With r2SCAN, we obtain for Sr2Cu3GaSn4 (P-4m2) an Im ε_inter at ħω = 0.5 eV of 53, an Im ε_inter at ħω = 0.75 eV of 26, an Im ε_inter at ħω = 1 eV of 16, an Im ε_inter at ħω = 1.25 eV of 11, an Im ε_inter at ħω = 1.5 eV of 13 and an Im ε_inter at ħω = 2 eV of 18.